Computed values

formula & symmetry & theory & result \\
\hline
Pa3As4 & I-43d & r2SCAN meta-GGA & 6d-projected electron count per Pa site in the occupied bands 2.9; 5f-projected electron count per Pa site in the occupied bands 1.7; band center ε_5f − E_F of occupied Pa states -1.26 eV; 4s-projected electron count per As site in the occupied bands 1.4; band center ε_4s − E_F of occupied As states -10.97 eV; 4p-projected electron count per As site in the occupied bands 3.3 \\
FeZn2Ga & I4/mmm & r2SCAN meta-GGA & formation energy 0.01 eV atom⁻¹ \\